RPA@r2SCAN run on CaSrSeTe [#160] finished: formation enthalpy = -2.12 eV per atom